Computed values

Compound & Space group & Case & Functional & Atomic volume [Å3/atom] \\
\hline
LiBiTi$_{2}$O$_{6}$ & Pmm2 & +2.4% [100] uniaxial strain & GGA-PBE & 13.7 \\